- ZrSi2 (Cmcm), interstitial F: PBEsol (remark: not checked against measurements; a host atom left its site as it relaxed) formation energy relative to that of F's most stable site (extreme Zr-rich limit, where a native defect costs no energy) 1.96 eV, formation energy relative to that of F's most stable site (extreme Si-rich limit, where a native defect costs no energy) 1.48 eV, formation energy relative to that of F's most stable site (chemical potentials midway between their two extremes) 1.05 eV